Computed values

When aluminum replacing zinc complexed with a tellurium vacancy in zinc blende ZnTe is calculated with r²SCAN (remark: Al_Zn–v_Te can rearrange into a lower defect), the ε(+1/+3) − E<sub>v</sub> is 0.14 eV. When a phosphorus vacancy in RuPS (P2<sub>1</sub>/c) is calculated with DD-RSH-CAM (remark: further charges may be stable), the ε(0/+1) − E<sub>v</sub> is 0.26 eV, the donor ionization energy (0/+1) is 0.78 eV, the acceptor ionization energy (-1/0) is 0.58 eV and the E<sub>c</sub> − ε(-1/0) is 0.46 eV. We ran HSE06 on interstitial Sr in SrCaSi (Pnma) (remark: further charges may be stable) and found that its ε(+1/+2) − E<sub>v</sub> is 0.83 eV, its E<sub>c</sub> − ε(+1/+2) is 0.03 eV, its ε(0/+1) − E<sub>v</sub> is 0.86 eV and its donor ionization energy (0/+1) is 0.00 eV. When a beryllium-on-silicon antisite defect in BeSiAsP (I2<sub>1</sub>2<sub>1</sub>2<sub>1</sub>) is calculated with r²SCAN with HSE06 band edges (remark: further charges may be stable), the ε(-2/-1) − E<sub>v</sub> is 0.64 eV and the E<sub>c</sub> − ε(-2/-1) is 0.89 eV. When an interstitial hydrogen atom in TlCd(NO<sub>2</sub>)<sub>3</sub> (R3) is calculated with DD-RSH-CAM, the ε(0/+1) − E<sub>v</sub> is 3.10 eV, the donor ionization energy (0/+1) is 2.83 eV, the acceptor ionization energy (-1/0) is 3.84 eV and the E<sub>c</sub> − ε(-1/0) is 2.09 eV. We ran HSE06 on fluorine replacing oxygen in rutile germanium oxide (P4<sub>2</sub>/mnm) and found that its ε(0/+1) − E<sub>v</sub> is 3.71 eV and its donor ionization energy (0/+1) is 0.02 eV. When arsenic replacing sulfur in barium hexathiohypodiphosphate (P2<sub>1</sub>/c) (site multiplicity 4, Wyckoff letter e, coordinates 0.31 0.53 0.25) is calculated with r²SCAN+rVV10 with HSE06 band edges, the ε(+2/+3) − E<sub>v</sub> is 0.24 eV, the E<sub>c</sub> − ε(+2/+3) is 4.06 eV, the ε(+1/+2) − E<sub>v</sub> is 0.39 eV, the E<sub>c</sub> − ε(+1/+2) is 3.91 eV, the ε(0/+1) − E<sub>v</sub> is 1.04 eV and the donor ionization energy (0/+1) is 3.26 eV. We ran HSE06 on a nitrogen vacancy in Ba<sub>3</sub>NF<sub>3</sub> (P2<sub>1</sub>/m) (remark: further charges may be stable) and found that its ε(+2/+3) − E<sub>v</sub> is 0.09 eV, its E<sub>c</sub> − ε(+2/+3) is 2.19 eV, its ε(+1/+2) − E<sub>v</sub> is 1.44 eV and its E<sub>c</sub> − ε(+1/+2) is 0.84 eV. We ran r²SCAN on beryllium on a lattice site complexed with a monovacancy in diamond (carbon) (remark: Be_C–v_C(-3) may not be converged) and found that its ε(-3/-2) − E<sub>v</sub> is 4.35 eV. We ran r²SCAN with HSE06 band edges on S vacancy in La3CuSiS7 (P63) (site 6c at 0.12 0.59 0.28) (remark: further charges may be stable) and found that its ε(0/+2) − E<sub>v</sub> is 1.31 eV and its E<sub>c</sub> − ε(0/+2) is 1.36 eV. When Ga vacancy in chalcopyrite InGaP2 (I-42d) is calculated with r²SCAN with HSE06 band edges, the ε(+1/+3) − E<sub>v</sub> is 0.21 eV, the E<sub>c</sub> − ε(+1/+3) is 1.76 eV, the ε(-3/-2) − E<sub>v</sub> is 1.26 eV and the E<sub>c</sub> − ε(-3/-2) is 0.70 eV. We ran HSE06 on strontium replacing titanium in anatase (titania) (remark: further charges may be stable) and found that its ε(-2/0) − E<sub>v</sub> is 1.63 eV and its E<sub>c</sub> − ε(-2/0) is 2.03 eV. When an interstitial hydrogen atom in W<sub>3</sub>Se<sub>4</sub>S<sub>2</sub> (P-6m2) is calculated with DD-RSH-CAM (remark: The perfect crystal gains by a distortion that a defect or a carrier set off in another calculation, so it is probably unstable at 0 K, and these numbers are for the undistorted form), the ε(0/+1) − E<sub>v</sub> is 1.11 eV and the donor ionization energy (0/+1) is 0.06 eV. When niobium replacing zirconium in Zr<sub>5</sub>Ti<sub>7</sub>O<sub>24</sub> (Pc) (2a position with (x, y, z) = (0, 0.08, 0)) is calculated with HSE06, the ε(0/+1) − E<sub>v</sub> is 4.01 eV and the donor ionization energy (0/+1) is 0.83 eV. We ran HSE06 on nitrogen replacing tellurium in Ag<sub>2</sub>GeTeS<sub>2</sub> (Imm2) and found that its acceptor ionization energy (-1/0) is 0.04 eV and its E<sub>c</sub> − ε(-1/0) is 0.95 eV. We ran r²SCAN+rVV10 with HSE06 band edges on aluminum replacing silicon in Ag<sub>2</sub>CdSiTeSe<sub>3</sub> (Cm) and found that its acceptor ionization energy (-1/0) is 0.05 eV and its E<sub>c</sub> − ε(-1/0) is 1.16 eV. When molybdenum replacing vanadium in brannerite-type zinc metavanadate (C2/m) is calculated with r²SCAN with HSE06 band edges (remark: further charges may be stable), the ε(0/+1) − E<sub>v</sub> is 3.18 eV and the donor ionization energy (0/+1) is 0.64 eV. When an interstitial hydrogen atom in LiBeN (P2<sub>1</sub>/c) is calculated with HSE06, the ε(-1/+1) − E<sub>v</sub> is 2.35 eV and the E<sub>c</sub> − ε(-1/+1) is 1.55 eV. We ran HSE06 on a sulfur-on-molybdenum antisite defect in 2H-molybdenum(IV) sulfide and found that its acceptor ionization energy (-1/0) is 0.80 eV and its E<sub>c</sub> − ε(-1/0) is 0.66 eV. We ran r²SCAN with HSE06 band edges on a hafnium vacancy in Cu<sub>2</sub>HfTe<sub>2</sub>Se (C2/m) (remark: further charges may be stable) and found that its ε(-2/0) − E<sub>v</sub> is 0.13 eV, its E<sub>c</sub> − ε(-2/0) is 0.76 eV, its ε(-3/-2) − E<sub>v</sub> is 0.29 eV and its E<sub>c</sub> − ε(-3/-2) is 0.59 eV. When fluorine replacing oxygen complexed with strontium replacing hafnium in ordered Hf<sub>0.5</sub>Zr<sub>0.5</sub>O<sub>2</sub> (Pc) (compositionally ordered alloy) is calculated with r²SCAN (remark: the host may rearrange around F_O–Sr_Hf(+1)), the ε(-1/+1) − E<sub>v</sub> is 0.22 eV. We ran DD-RSH-CAM on interstitial magnesium in MgGaF<sub>5</sub> (C222<sub>1</sub>) (remark: further charges may be stable) and found that its ε(+1/+2) − E<sub>v</sub> is 10.27 eV and its E<sub>c</sub> − ε(+1/+2) is 2.58 eV. When a vanadium-on-cadmium antisite defect in brannerite-type cadmium metavanadate is calculated with DD-RSH-CAM, the ε(+2/+3) − E<sub>v</sub> is 1.40 eV, the E<sub>c</sub> − ε(+2/+3) is 3.28 eV, the ε(+1/+2) − E<sub>v</sub> is 1.41 eV, the E<sub>c</sub> − ε(+1/+2) is 3.28 eV, the ε(0/+1) − E<sub>v</sub> is 3.07 eV and the donor ionization energy (0/+1) is 1.62 eV. When aluminum replacing zinc in ordered Cd<sub>0.5</sub>Zn<sub>0.5</sub>Se (P3m1) is calculated with HSE06, the ε(0/+1) − E<sub>v</sub> is 1.74 eV and the donor ionization energy (0/+1) is 0.02 eV.